Compound  Symmetry  Method  Remark  Electron band mass [m_0]
Ga₄Ge₄TeS₃  Pm, #6  r²SCAN+rVV10  -  0.16
BiSbO4  Cm  LDA  -  1.21
Ir₄As₄Se₃S  R3, #146  optB88-vdW  -  0.72
In₂C₃N₆  R32, #155  r²SCAN  -  1.24
Zr2SnS2Se4  P3m1  rev-vdW-DF2  doubtful: the gap is so narrow that the bands may be inverted  0.44
YTlSe₂  P6₃/mmc, #194  GLLB-SC  doubtful  0.44
CsK₂I₃  P3̄m1, #164  vdW-DF  -  0.34
ScAlO₃  R3c, #161  r²SCAN  doubtful  2.77